Within rev-vdW-DF2, ring-C6 adsorbed on Ru(10-15) (ring-C6: a ring of bare carbon atoms) is found to have a closest C(ads)–Ru(surf) contact of 2.11 Å and a maximum C–C bond distance in the adsorbate of 1.50 Å.